1. tetragonal LaLuAl$_2$O$_6$ (space group P4/mmm): SevenNet-0 (machine-learned potential) volume 10.5 Å^3/atom
2. hexagonal MoVS$_2$Se$_2$ (space group P$\bar{6}$m2): PBE+D3(BJ) total magnetic moment per atom 0.11 μB per atom
3. hexagonal FePtNi$_2$ (space group P$\bar{6}$m2), +2.4% strain applied along the [1$\bar{1}$00] axis: LAK total magnetic moment per atom 1.18 μB per atom
4. rhombohedral ordered Mg$_{0.2}$Zn$_{0.8}$S$_{0.8}$Se$_{0.2}$ (space group R3m), uniaxial ε_[1$\bar{1}$00] = +1.5%, ε$_⊥$ = 0: DFT (LDA) calculated electronic band gap 1.55 eV
5. rhombohedral ordered CuSn$_{0.5}$Ge$_{0.5}$O$_3$ (space group R3), at p = 4 GPa: DFT-PBEsol lattice parameter a 5.120 Å, unit-cell edge length c 13.56 Å, ρ 6.709 g/cm3, average nearest-neighbour interatomic distance 1.945 Å, average Cu-site bond length (6 nearest neighbors) 2.088 Å
6. rhombohedral PtAu (space group R$\bar{3}$m): DFT-PBE ΔE$_f$ 0.03 eV per atom
7. HfTe$_5$, freestanding sheet, biaxially strained in plane by -1.5%: DFT-r2SCAN average nearest-neighbour interatomic distance 2.887 Å, height difference Δz between the highest and lowest atoms 5.345 Å, minimum first-shell distance around Hf 2.940 Å, maximum first-shell bond length around hafnium 2.982 Å
8. MoFeGa (space group I4mm): AM05 (remark: doubtful) volume 12.8 Å^3/atom
9. triclinic In$_3$As$_2$Sb (space group P1), (010) in-plane biaxial strain of +0.75%: DFT-PBEsol (remark: doubtful: it relaxed to a cell whose proportions differ from the given one's by over 8%) elastic strain energy 1.031 meV atom⁻¹, mean biaxial stress (tension positive) 0.728 GPa
10. trigonal FeNi$_5$ (space group P$\bar{3}$m1), at p = 4 GPa: DFT-PBE mean density of states in a window of roughly ±0.2 eV centred on E$_F$ 1.354 states/eV per atom, DOS spin polarization near E$_F$ -73.72 %, maximum atom-resolved spin moment 2.515 μ_B
11. Cd2SSe (space group P3m1), -0.5% biaxial strain in the (0001) plane: Stillinger-Weber (force field) elastic strain energy 0.515 meV atom⁻¹, mean biaxial stress (tension positive) -0.635 GPa
12. InGa2Sb3 (space group P3m1): DFT-r2SCAN volume 31.0 Å^3/atom